Q: What does r2SCAN+rVV10 give for the added Ni atom (originally bonded to 4 Cl) carrying 1 NH3 on NiCl$_2$(10$\bar{1}$4) + 1 NiCl$_2$ unit (lateral cell area of 1.44 nm²)?
A: The Bader charge of the Ni atom is 1.09 e, the total Bader charge of the ligands is 0.15 e, the outward relaxation of the Ni atom is 0.57 Å, the minimum Ni-surface bond length is 2.20 Å and the no. of Ni-surface bonds left is 3.